DFT results

When VNi2Al (P4/mmm) (+2% biaxial strain in the (001) plane) is calculated with HSE06 hybrid DFT, the calculated band gap is 0.00 eV. When unstrained VNi2Al (Heusler, Fm-3m) is measured, the band gap is 0 eV (a metal, no gap). When Ga$_5$N$_3$As$_2$ (C2) is calculated with r²SCAN+D3(BJ)-ATM+SOC, the electron effective mass is 0.09 m_e.